DFT results

Compound & Space group & Case & Functional & Remark & Ionization energy [eV] & experimental value \\
\hline
Cd5SSe3Te & R3m & (11-20) surface, 4.3 Å film & r²SCAN & - & 5.94 & - \\
WMo$_4$Se$_{10}$ & Cm & 2D form, layer count 2 & HSEsol & doubtful & 5.57 & - \\
SrAl2As2 & P63/mmc & (11-20) surface, 8.0 Å film & r²SCAN & - & 3.59 & - \\
Sr$_5$CaO$_6$(010) surface & C2/m & 10.8 Å slab & DFT-LDA & - & 3.47 & - \\
Cs2MgCl4 & I4/mmm & (100) surface, 12.6 Å film & HSE & - & 6.56 & - \\
MgCuInTe3 & Cm & (010) surface, 6.6 Å film & HSE & - & 5.47 & - \\
ZrSnO4 & C2/c & (001) surface, 7.6 Å film & r²SCAN & - & 6.72 & - \\
KSrSb(10$\bar{1}$0) surface & P6$_3$/mmc & 10.0 Å slab & mTASK & - & 3.04 & - \\
Rb$_2$KTcO$_4$(100) surface & I$\bar{4}$ & 12.7 Å slab & WC & - & 2.46 & - \\
anatase TiO$_2$(110) surface & I4$_1$/amd & 5.3 Å slab & DFT-LDA & - & 7.49 & TiO2 (anatase, I41/amd): ionisation energy 7.3 eV (valence band maximum relative to vacuum) \\
Rh$_2$MoO$_6$(001) surface & P4$_2$/mnm & 9.0 Å slab & HISS & - & 4.57 & - \\
InAlPSb(11$\bar{2}$0) surface & P3m1 & 6.3 Å slab & PBEsol+D3(BJ) & - & 4.98 & - \\
SrMoO$_4$(001) surface & P2$_1$/c & 7.0 Å slab & r²SCAN & - & 7.53 & - \\
Ga4BNP4 & Cm & (010) surface, 5.4 Å film & r²SCAN & - & 5.59 & - \\
NaYTl$_2$Cl$_6$(11$\bar{2}$0) surface & R$\bar{3}$ & 11.3 Å slab & TM & - & 6.85 & - \\
SrIn$_2$I$_4$(100) surface & C2/m & 18.2 Å slab & DFT-LDA & - & 5.91 & - \\
CdZn$_2$SeTe$_2$(100) surface & I$\bar{4}$m2 & 6.4 Å slab & HSE & - & 5.68 & - \\
InAl$_2$B$_2$As$_5$(010) surface & Cm & 7.5 Å slab & HSE & - & 5.62 & - \\
Rb$_2$NbO$_3$F(100) surface & I4mm & 6.0 Å slab & GGA-PBEsol & - & 4.21 & - \\
SiP & R3m & sheet, 2 layers & r²SCAN & - & 5.75 & - \\
MgCdZn3Te5 & Imm2 & (100) surface, 8.8 Å film & GGA-PBEsol & - & 5.28 & - \\
Ga$_3$Al$_2$PAs$_4$(010) surface & Cm & 6.0 Å slab & HISS+SOC & - & 5.94 & - \\
Ag4SbSe4 & C2/m & (110) surface, 7.4 Å film & HSE & - & 5.83 & - \\
Sr$_2$CaIn$_2$As$_4$(110) surface & C2/m & 8.1 Å slab & GGA-PBEsol & - & 4.20 & - \\